Calculations on Hf1 Si8 Ta1 Ti2 (Pm) with DFT-r2SCAN yield a smallest first-neighbour distance of tantalum of 2.625 Å and a maximum distance from Ta to its first-shell neighbors of 2.824 Å. Calculations on Co6 Pd1 (C2/m) (-3% biaxial strain in the (100) plane) with DFT-PBEsol yield a maximum distance from Pd to its first-shell neighbors of 2.530 Å and a lattice strain perpendicular to the (100) planes of 3.349 %. Calculations on cubic Na3PSe4 (I-43m) with DFT (LDA) (remark: without LO-TO splitting) yield a highest Γ-point phonon frequency of 407 cm⁻¹. With DFT-PBEsol, we obtain for ordered Ga0.5Al0.5As (P-4m2) (on the lattice of GaAlP2) an avg. NN distance r_NN of 2.361 Å and a mean As-site bond distance (CN = 4) of 2.362 Å. With PET-OMat-S (machine-learned potential), we obtain for Ir2GeSi2 (I4/mmm) (+1.5% biaxial strain in the (001) plane) an atomic volume of 16.5 Å3/atom. Calculations on Cu1 Mn1 O2 (P4/mmm) (at 6 GPa) with DFT-PBE yield a net magnetization of 0.00 μB/atom. Calculations on Al1 N2 W1 (P3m1) (+3% biaxial strain in the (0001) plane, other dimensions held) with SevenNet-0 (machine-learned potential) yield an energy relative to the unstrained structure of 23.23 meV per atom and a mean in-plane stress σ_∥ (positive = tensile) of 10.28 GPa. With GFN1-xTB (tight binding), we obtain for As3 Ga2 In1 (Imm2) (+1% biaxial strain in the (010) plane) an atomic volume of 24.7 Å3/atom. With revPBE, we obtain for Au1 Li1 Na6 S4 (C2/m) a CBM effective mass of 0.45 m0. Calculations on Al1 As2 Ga2 N1 (P3m1) (+1.5% biaxial strain in the (0001) plane) with DFT-PBE yield a lattice strain perpendicular to the (0001) planes of -0.748 %. With DFT (LDA), we obtain for C1 Si11 (P3m1) (remark: doubtful: it includes the strain energy of another functional's geometry) an E_form of 0.19 eV/atom. With MACE-MPA-0 (machine-learned potential), we obtain for cubic perovskite AgMgF3 (Pm-3m) an atomic volume of 12.6 Å3/atom.